r²SCAN gives InAl4N2P3 [I-4m2] a R(589 nm) of 24.64 %, a refractive index at 589 nm of 2.958, a k (589 nm) of 0.185, a refractive index at 193 nm of 2.168 and a k (193 nm) of 2.413.
PBEsol predicts that Ba2CdSeO6 [Fm-3m] (on the lattice of Ba2MgSeO6) has a R(589 nm) of 15.65 %, a refractive index at 589 nm of 2.280, a k (589 nm) of 0.233, a refractive index at 193 nm of 2.866 and a k (193 nm) of 0.716.
PBEsol gives CuZnTe2 [P3m1] a R(589 nm) of 10.75 %, a refractive index at 589 nm of 1.903, a k (589 nm) of 0.318, a refractive index at 193 nm of 1.434 and a k (193 nm) of 2.197.
r²SCAN predicts that PdGa [Pnma] (remark: doubtful: it relaxed to a cell whose proportions differ from the given one's by over 8%) has a R(589 nm) of 56.22 %, a refractive index at 589 nm of 1.808, a k (589 nm) of 2.939, a refractive index at 193 nm of 1.444 and a k (193 nm) of 1.964.